Within a search for surface states (r2SCAN), CdZnSi2As4 (I-4) (remark: may differ on a face or cut of like energy) is found to have a calculated extent of unoccupied surface states into the band gap of 0.52 eV, a calculated in-gap extent of occupied surface states above the bulk VBM of 0.00 eV and a calculated portion of the bandgap spanned by surface states of 0.52 eV.
BeSi4O9 (C2) was studied in a search for surface states (r2SCAN) (remark: may differ on a face or cut of like energy), where its calculated extent of unoccupied surface states into the band gap equals 1.52 eV, its calculated in-gap extent of occupied surface states above the bulk VBM equals 1.04 eV and its calculated portion of the bandgap spanned by surface states equals 2.56 eV.